Within hybrid DFT (HSE06), a neutral Pb vacancy (next to 1 S and 5 Se) in Pb7S2Se3Te2 (space group P-1) (28-atom cell, from the pure elements) (remark: doubtful: it includes the strain energy of another functional's geometry) is found to have a formation energy of 2.51 eV.
Within DFT (r2SCAN), a niobium-on-zirconium substitution (NbZr) in half-Heusler PdZrGe (substituted fraction x = 1/8) is found to have a lattice parameter a of 6.116 angstrom, an average nearest-neighbor distance at the 4-coordinate dopant site of 2.597 angstrom and a change in average atomic volume of -0.813 %.